| Compound | Space group | Method | Remark | Result |
|---|---|---|---|---|
| C10H6CoN6NaO8 | P-1 | r2SCAN+rVV10 | without LO-TO splitting | highest Γ-point phonon frequency 3192 cm-1 |
| C7H6N4Zn | C2/c | r2SCAN and r2SCAN+rVV10 | - | static relative permittivity 3.0 |